Simulation summary

Compound & Symmetry & System & Theory & Remark & Surface energy [J/m²] & expt. \\
\hline
tantalum pentoxide (Ta$_{2}$O$_{5}$) & #65 & (010) slab, 6.5 Å slab & PET-MAD-S 1.6 (machine-learned potential) & - & 0.79 & - \\
SrCaSi & #62 & (001) slab, 9.1 Å slab & DFT (PBE) & - & 0.62 & - \\
molybdenum diphosphide (MoP$_{2}$) & #36 & (010) slab, 22.3 Å slab & DFT (LDA) & doubtful: it includes the strain energy of another functional's geometry & 1.69 & - \\
Cd$_{3}$SSe$_{2}$ & #119 & (100) slab, 4.3 Å slab & PET-OMAD-S (machine-learned potential) & - & 0.31 & - \\
Hf2TiCN2 & P-3m1 & (10-10) surface, 8.3 Å film & DFT (PBE) & - & 2.73 & - \\
delafossite CuRhO$_{2}$ & - & (10$\bar{1}$0) slab, 4.4 Å slab & DFT (PBEsol) & - & 1.10 & - \\
TaMnGe4 & C2/m & (100) surface, 8.2 Å film & DFT (PBEsol) & - & 1.22 & - \\
TiMoN$_{2}$ & #187 & (11$\bar{2}$0) slab, 4.3 Å slab & DFT (PBEsol) & - & 2.50 & - \\
BePdF$_{6}$ & #148 & (11$\bar{2}$0) slab, 7.2 Å slab & DFT (PBE) & - & 0.35 & - \\
Ni$_{3}$Fe & #59 & (100) slab, 6.0 Å slab & SevenNet-l3i5 (machine-learned potential) & - & 2.16 & - \\
RbO & #71 & (010) slab, 11.9 Å slab & DFT (r2SCAN) & - & 0.30 & - \\
Hf$_{5}$NbN$_{6}$ & #12 & (100) slab, 4.7 Å slab & DFT (PBE) & doubtful: it includes the strain energy of another functional's geometry & 2.78 & - \\
ordered CdS$_{0.5}$Se$_{0.5}$ & #123 & (110) slab, 5.5 Å slab & PBE+D3 & doubtful: it includes the strain energy of another functional's geometry & 0.52 & - \\
argutite (germanium dioxide) & - & (001) slab, 8.7 Å slab & DFT (PBE) & - & 1.92 & - \\
alpha-bismuth & - & (11$\bar{2}$0) slab, 6.9 Å slab & SevenNet-0 (machine-learned potential) & - & 0.28 & Bi (phase not stated): mean surface energy 0.5 J/m² (513 K) \\
hexagonal YPdAl & - & (10$\bar{1}$0) slab, 12.4 Å slab & PET-MAD-S 1.6 (machine-learned potential) & - & 1.50 & - \\
BeZn$_{2}$S$_{3}$ & #156 & (11$\bar{2}$0) slab, 3.7 Å slab & LAK & doubtful: it includes the strain energy of another functional's geometry & 0.38 & - \\
In2GaP3 & P3m1 & (11-20) surface, 6.1 Å film & DFT (PBEsol) & - & 0.74 & - \\
Hf3ZrO8 & Immm & (010) surface, 3.4 Å film & SevenNet-0 (machine-learned potential) & - & 1.78 & - \\
InAl$_{2}$P$_{2}$As & #156 & (11$\bar{2}$0) slab, 8.0 Å slab & DFT (PBEsol) & - & 0.78 & - \\
TiSnO$_{4}$ & #119 & (100) slab, 7.6 Å slab & DFT (PBE) & doubtful: it includes the strain energy of another functional's geometry & 0.59 & - \\
CsCd$_{4}$As$_{3}$ & #166 & (11$\bar{2}$0) slab, 9.0 Å slab & DFT (r2SCAN) & - & 0.38 & - \\
Ni & Fm-3m & (111) surface, 5.9 Å film & DFT (PBEsol) & doubtful: it includes the strain energy of another functional's geometry & 2.29 & Ni (Fm-3m): mean surface energy 2.28 J/m² (crystal-vapor) \\
Si3C2Ge & C2221 & (110) surface, 9.1 Å film & DFT (PBEsol) & - & 1.37 & - \\